## Rb2CuHgBr6 (space group P2_1/c)
r²SCAN+U+rVV10 results
energy above the ground-state hull: 11 meV atom⁻¹
crystal density: 4.84 g/cm^3
spin-orbit-corrected formation energy per atom: -1.102 eV/atom

## KSmTe2 (space group R-3m)
r²SCAN+rVV10 results
ratio of bulk modulus to shear modulus: 1.58
longitudinal wave velocity: 3.35 km s⁻¹
S-wave velocity V_S: 1.96 km s⁻¹
mean acoustic wave velocity: 2.17 km s⁻¹
Debye temperature (Θ_D): 196 K
theoretical minimum κ_L: 0.37 W/mK